{"compound": "GaPd2MgSr", "space_group": "I-4m2", "system": "(100) slab, 6.3-Å-thick slab", "method": "r2SCAN", "workfunction [eV]": 3.59}
{"compound": "Ta5As2P3", "space_group": "P-6m2", "system": "S_{P} center (site 2 of 2), 1 out of 9", "method": "r2SCAN", "DOS near E_F (about ±0.4 eV) [states/eV per atom]": 0.172}